| compound | space group | case | method | remark | result |
|---|---|---|---|---|---|
| W2SSe2Te | P3m1 | neutral Se-on-W antisite (next to 3 S and 3 Se), 24-atom cell, from the pure elements | r²SCAN+rVV10 | doubtful: it includes the strain energy of another functional's geometry | defect formation energy 5.1 eV |
| monoclinic Nb₂Mo₂S₇Se | Cm, monoclinic | - | OFR2 | - | density of states within about 0.4 eV of the Fermi level 0.512 states/eV per atom |
| Co2Pt3Ni | P-3 | neutral Ni vacancy, 36-atom cell | HSEsol | doubtful: the cells may be in different spin or electronic states, so their differences needn't come from the stated change | density of states within about 0.4 eV of the Fermi level 0.337 states/eV per atom; spin polarisation near the Fermi level -14.45 %; net spin moment of the cell 36.7 μB; largest spin moment on one atom 2.381 μB |
| cubic PtCuAl₂ | Fm3̄m, cubic | neutral Pt-on-Al antisite (PtAl), 32 atoms per supercell, pure elements as reference | LDA | doubtful: it includes the strain energy of another functional's geometry | defect formation energy 0.0 eV |
| orthorhombic Ca₅InSi₂ | Fmmm, orthorhombic | neutral In monovacancy (VIn), 32-site supercell | PBEsol | - | density of states within about 0.4 eV of the Fermi level 0.576 states/eV per atom |
| monoclinic Cu₂I₃(010) | Cc, monoclinic | 12.3 Å thick layer | PBEsol | - | density of states within about 0.2 eV of the Fermi level 0.823 states/eV per atom |
| cubic cesium hexabromotungstate(IV) | Fm3̄m, cubic | (111)-oriented surface, 6.1 Å thick layer | LDA+SOC | doubtful: it includes the strain energy of another functional's geometry | surface energy 0.1 J/m² |
| trigonal HgZn₂S₂Se | P3m1, trigonal | Au dopant on a Hg site (AuHg), substituted fraction x = 1/4 | PBEsol+D3(BJ) | doubtful | net spin moment of the cell 0.455 μB; largest spin moment on one atom 0.102 μB |
| tetragonal NpAsS(100) | P4/nmm, tetragonal | 7.6 Å thick layer | PBEsol+D3(BJ) | - | work function 3.8 eV |
| tetragonal Cd₅STe₄(100) | I4̄m2, tetragonal | 9.0 Å thick layer | HSE06 | - | theoretical smallest direct gap 2.021 eV |
| anti-ThCr2Si2-type La₂BiO₂ | - | Li dopant on a Bi site (LiBi), substituted fraction x = 1/5 | vdW-DF-cx | - | density of states within about 0.4 eV of the Fermi level 0.177 states/eV per atom |
| triclinic SrPt₅Sb | P1̄, triclinic | neutral Pt-on-Sb antisite (PtSb), 42-site supercell | r²SCAN+SOC | - | density of states within about 0.4 eV of the Fermi level 0.709 states/eV per atom |